TiTaNbSi₆ (space group P2) by r²SCAN → density of states within about 0.4 eV of the Fermi level 0.252 states/eV per atom
MoSiC2 (space group P63mc), Nb substituting for Mo, 25% Nb by rSCAN → density of states within about 0.4 eV of the Fermi level 0.398 states/eV per atom
TiNb2MoSi8 (space group C222), neutral Nb vacancy, 24-atom cell by AM05 → density of states within about 0.4 eV of the Fermi level 0.350 states/eV per atom
HfTiSe2Te2 (space group P3m1) by r²SCAN+rVV10 → density of states within about 0.4 eV of the Fermi level 0.276 states/eV per atom
Ti3VSi2C2 (space group P3m1), neutral Ti vacancy (site 2 of 3), 32-atom cell by r²SCAN → density of states within about 0.4 eV of the Fermi level 0.449 states/eV per atom
CdO (space group Fm-3m), neutral Cd vacancy, 32-atom cell by GGA-PBE (remark: doubtful: the average over energy may be far from the value at the Fermi level itself, and can even change the other way) → density of states within about 0.4 eV of the Fermi level 0.337 states/eV per atom
VSiC2 (space group P3m1) by GGA-PBE → density of states within about 0.4 eV of the Fermi level 0.523 states/eV per atom, spin polarisation near the Fermi level 12.52 %, largest spin moment on one atom 0.484 μB
HfTa₃C₄ (space group R-3m), neutral interstitial C, under +3% of biaxial strain in the (111) plane, 32-atom cell by GGA-PBE → density of states within about 0.4 eV of the Fermi level 0.297 states/eV per atom
FePdSnPb3 (space group C2) by GGA-PBE → density of states within about 0.4 eV of the Fermi level 0.718 states/eV per atom, spin polarisation near the Fermi level -37.02 %, largest spin moment on one atom 2.399 μB
RuIr2Si6 (space group P-3m1) by LAK → density of states within about 0.4 eV of the Fermi level 0.410 states/eV per atom
TaW₂MoN₄ (space group Amm2), C atom occupying a N lattice site (next to 2 Ta and 4 W), 8.33% C by GGA-PBEsol → density of states within about 0.4 eV of the Fermi level 0.408 states/eV per atom
MgZnHf4N6I2 (space group I4/mmm) by rev-vdW-DF2 (remark: doubtful) → density of states within about 0.4 eV of the Fermi level 0.205 states/eV per atom
FeAl₂O₄ spinel, neutral Al vacancy, 28-atom cell by GGA-PBEsol → density of states within about 0.4 eV of the Fermi level 0.205 states/eV per atom, net spin moment of the cell 0.000 μB, largest spin moment on one atom 3.445 μB
Zr₂CN (space group P-3m1) by GGA-PBE → density of states within about 0.4 eV of the Fermi level 0.231 states/eV per atom
Be₅Zr (space group P6/mmm) by r²SCAN → density of states within about 0.4 eV of the Fermi level 0.228 states/eV per atom
Ti3CN2 (space group P-3m1), Hf substituting for Ti (next to 3 C and 3 N), 8.33% Hf by revTPSS → density of states within about 0.4 eV of the Fermi level 0.360 states/eV per atom
WTaCuAl5 (space group P4/mmm) by GGA-PBE (remark: doubtful) → density of states within about 0.4 eV of the Fermi level 0.357 states/eV per atom
InGaAsBi (space group Pmm2), Sn atom occupying an In lattice site, 12.5% Sn by LDA → density of states within about 0.4 eV of the Fermi level 0.157 states/eV per atom
Ba2NbTiO6 (space group P4/mmm), N substituting for O (next to 2 Ti), 1 in 24 by GGA-PBEsol → density of states within about 0.4 eV of the Fermi level 0.188 states/eV per atom
MnFePd6 (space group Fm-3m), neutral Pd vacancy, 32-atom cell by rVV10 → density of states within about 0.4 eV of the Fermi level 0.865 states/eV per atom, spin polarisation near the Fermi level -28.88 %, net spin moment of the cell 36.01 μB, largest spin moment on one atom 3.951 μB
L21 NbRu₂Al, neutral Nb on the Ru site, 32-atom cell by WC → density of states within about 0.4 eV of the Fermi level 0.359 states/eV per atom
WRe (space group Cmmm), Mn atom occupying a W lattice site, 25% Mn by r²SCAN → density of states within about 0.4 eV of the Fermi level 0.669 states/eV per atom, spin polarisation near the Fermi level 10.14 %, net spin moment of the cell 3.06 μB, largest spin moment on one atom 3.188 μB
In₂CO (space group P-6m2), N atom occupying a C lattice site, 1 in 8 by GGA-PBEsol → density of states within about 0.4 eV of the Fermi level 0.065 states/eV per atom
ordered Sn₀.₃₇₅Ge₀.₆₂₅ (space group R3m), neutral Sn vacancy (site 1 of 3), 32-atom cell by LDA → density of states within about 0.4 eV of the Fermi level 0.250 states/eV per atom